First-principles data

GGA-PBEsol predicts that Cd3BeSeTe3 [P3m1] has a density of 5.665 g/cc, a mean nearest-neighbor separation of 2.609 Å, a cell length a of 4.344 Å, a unit-cell edge length c of 14.49 Å and a Be-site bond length averaged over the 4 nearest neighbours of 2.557 Å.
AM05 gives Ti3In5 [Pmmm] an average DOS within approximately ±0.2 eV of the Fermi level of 0.619 states/eV per atom.